Task: estimate the r2SCAN result for Zn3RhSc4 (P4/mmm, tetragonal).
Answer: Sc 3d partial density of states at the Fermi level per eV per Sc atom 0.92, Rh 4d partial density of states at the Fermi level per eV per Rh atom 0.49 and Zn 3d partial density of states at the Fermi level per eV per Zn atom 0.019